Computed values

PdCo2NiGe2 [P3m1] | SevenNet-0 (machine-learned potential) (remark: without LO-TO splitting) | highest zone-center phonon frequency: 259 cm⁻¹
Ba3CaLa2N4 [Pm, No. 6] | vdW-DF2 | volume: 27.7 Å³ per atom
Mg4Co [C2/c, No. 15], Ni at the Co position (NiCo), site fraction 1/6 | WC | density of states within about 0.4 eV of the Fermi level: 0.549 states/eV per atom | spin polarisation near the Fermi level: -30.03 % | net spin moment of the cell: 4.375 μB | largest spin moment on one atom: 1.054 μB
MnMoP2 [P63/mmc] | MACE-MPA-0 (machine-learned potential) | volume: 13.4 Å³ per atom
rorisite (CaFCl), at a (001) biaxial strain of +1.2% | DFT-PBEsol | lattice constant a: 3.892 Å | lattice constant c: 6.657 Å [measured: unstrained CaFCl (rorisite, P4/nmm): a = 3.89, c = 6.81 Å]
La5Ag2Zn [I4/mcm, No. 140], neutral vacant La site (VLa) (14-fold site), vs. pure elements, 32 atoms/cell | hybrid DFT (HSE06) (remark: doubtful: it includes the strain energy of another functional's geometry) | formation energy: 1.26 eV
Ag4Hf2S4TeSe [Cm] | DFT-PBEsol | computed band gap: 0.86 eV
Rb2CdNiF6 [Fm-3m, No. 225], neutral Cd on the Ni site (CdNi), 40 atoms per supercell | DFT-PBEsol (remark: not the ground state) | mean outward shift of the defect site's first shell of neighbours: 0.122 Å | largest shift of a host atom: 0.372 Å
CaF2(311) surface [Fm-3m, No. 225], film thickness 21.2 Å | hybrid DFT (HSE06) | ionization potential: 8.80 eV [measured: CaF2 (Fm-3m): ionisation energy = 11.96 eV (printed as work function, Fermi energy plus half the gap)]
O3-NaTiS2(11-20) surface [R-3m, No. 166], film thickness 6.9 Å | HISS (remark: doubtful) | computed band gap: 0.78 eV
MgSc2Fe [P4/mmm], (110) surface, 4.4 Å film | hybrid DFT (HSE06) | density of states within about 0.2 eV of the Fermi level: 0.648 states/eV per atom | spin polarisation near the Fermi level: -16.34 % | largest spin moment on one atom: 2.838 μB
Mg2CdZnSe4 [P3m1], (11-20) surface, 10.4 Å film | DFT-PBEsol | electron affinity: 3.88 eV
MnCuSn2S6 [Pm, No. 6] | rev-vdW-DF2 | density: 4.000 g/cm³ | mean distance to the nearest neighbour: 2.391 Å | lattice constant a: 7.057 Å | lattice constant b: 3.648 Å | lattice constant c: 9.037 Å | β of the conventional cell: 101.9 °
YRh5SnP2 [P4/mmm, No. 123] | DFT (r2SCAN) | lattice constant a: 4.015 Å | lattice constant c: 8.594 Å
Zr2ZnAl [Amm2] | hybrid DFT (HSE06) | computed band gap: 0.00 eV
pyrite-type FeTe2(001) surface, film thickness 9.3 Å | hybrid DFT (HSE06) (remark: doubtful: this k-mesh is coarse for a metal) | electron affinity: 4.03 eV
TiPt2Zn2(001) surface [C2/m, No. 12], film thickness 8.8 Å | DFT (LDA) | density of states within about 0.2 eV of the Fermi level: 0.548 states/eV per atom
ScAg8Zn2, slab cut parallel to the (110) plane, ca. 8 Å thick, in the ordered crystal's own setting, outermost Ag sites occupied by Cd | DFT-PBEsol | work function: 4.23 eV
Ru2RhNi2Al5 [P4mm], (110) surface, 8.4 Å film | DFT (r2SCAN) | density of states within about 0.2 eV of the Fermi level: 0.529 states/eV per atom
Sr3Bi2O(110) surface [Cmcm, No. 63], film thickness 11.3 Å | DFT-PBEsol (remark: doubtful) | density of states within about 0.2 eV of the Fermi level: 0.174 states/eV per atom
SrHfIr2Al [I-4m2, No. 119], neutral vacant Hf site (VHf), 25 atoms per supercell | r2SCAN+SOC | density of states within about 0.4 eV of the Fermi level: 0.450 states/eV per atom
β-Si3N4, Ag at the Si position (AgSi), site fraction 1/18 | HLE16 | net spin moment of the cell: 3 μB | largest spin moment on one atom: 0.646 μB
Ag2TeSeS [Cm, No. 8] | PET-OMat-S (machine-learned potential) | shear modulus (Hill average): 5.52 GPa | Young's modulus (Hill average): 15.28 GPa | highest zone-centre vibration of the computed cell: 348.2 cm⁻¹ | energy of mixing from Ag2Te2S and Ag2Se2S in the C2/m structure: -2.856 meV/atom | Poisson's ratio (Hill average): 0.384 | longitudinal speed of sound in a polycrystal: 2.272 km/s
Cs3MnCl5 [I4/mcm, No. 140] | DD-r2SCANH | computed widest gap near the Fermi level: 7.519 eV | computed gap between filled and empty levels: 7.519 eV | largest spin moment on one atom: 4.531 μB
ordered AlP0.5As0.5(11-20) surface [R-3m, No. 166], film thickness 5.4 Å | DFT-PBEsol | computed band gap: 0.00 eV
PdNb2S6 [C2/m, No. 12], Ti at the Nb position (TiNb), site fraction 1/6 | r2SCAN+D3(BJ) | lattice constant a: 11.81 Å | lattice constant b: 3.250 Å | lattice constant c: 9.952 Å | mean distance from the doped site to its 7 nearest neighbours: 2.485 Å | change in volume per atom: -0.625 %
Co3Pt4Ni [I4/mmm] | DFT-PBEsol | bulk modulus: 252 GPa
NaPoSe2 [I41/amd] | DFT (r2SCAN) | volume: 27.1 Å³ per atom
Co8BC3 [C2/m, No. 12] | MACE-MPA-0 (machine-learned potential) | shear modulus (Hill average): 57.91 GPa | Young's modulus (Hill average): 157.5 GPa | highest zone-centre vibration of the computed cell: 606.0 cm⁻¹ | Poisson's ratio (Hill average): 0.360 | longitudinal speed of sound in a polycrystal: 5.830 km/s | transverse speed of sound in a polycrystal: 2.727 km/s
UPTe(100) surface [I4/mmm, No. 139], film thickness 4.0 Å | HISS | computed band gap: 0.00 eV
Ni4Zn [I4/m, No. 87] | optPBE-vdW | density of states within about 0.2 eV of the Fermi level: 1.274 states/eV per atom | spin polarisation near the Fermi level: -53.88 % | largest spin moment on one atom: 0.303 μB
NaTaN2(110) surface [I-42d, No. 122], film thickness 7.5 Å | TASK | electron affinity: 1.16 eV